Computed values

Within dielectric-dependent r2SCAN hybrid on r2SCAN geometries, Al_Si at the C-core 30° Shockley partial in the basal plane of carborundum (SiC) in P63mc, No. 186 (4H polytype, Burgers vector 1/3⟨1-100⟩, line along ⟨11-20⟩, glide plane (0001), core structure: glide set, with its core atoms paired along the line, one defect per 12.3 Å of line) (remark: the same calculation in r2SCAN missed its lab check in Si) is found to have an Eb to the dislocation (q = -1, Eb > 0 attractive) of 0.39 eV.

Within HSE06 on r2SCAN geometries, Si-site Al impurity at the 30-degree Shockley partial dislocation in elemental silicon (Si) in Fd-3m, No. 227 (Burgers vector 1/6⟨112⟩, line along ⟨110⟩, glide plane (111), core structure: glide set, with its core atoms paired along the line, one defect per 15.4 Å of line) (remark: the same calculation in r2SCAN missed its lab check) is found to have a binding energy to the dislocation (positive = attractive) at a Fermi level 0.16 eV above the VBM of 0.38 eV and a binding energy to the dislocation (positive = attractive) at a Fermi level 1.11 eV above the VBM of 0.35 eV.